First-principles data

Task: estimate the EAM (force field) result for Cu$_{10}$AgAu [C2/m, no. 12].
Answer: bulk modulus 107 GPa

Task: estimate the GFN1-xTB (tight binding) result for Al$_5$P$_3$As$_2$ [I$\bar{4}$m2, no. 119].
Answer: bulk modulus 69 GPa

Task: estimate the r²SCAN result for Mg$_4$CdSe$_5$ [R3m, no. 160].
Answer: volume 27 Å³ per atom

Task: estimate the PBEsol+U result for AgCuF$_6$ [R$\bar{3}$, no. 148] ((11$\bar{2}$0) biaxial strain, ε$_∥$ = +2.4%, ε$_⊥$ = 0) (remark: doubtful: a missing or small moment may come from starting with too little spin, or none).
Answer: largest spin moment on one atom 0.004 μB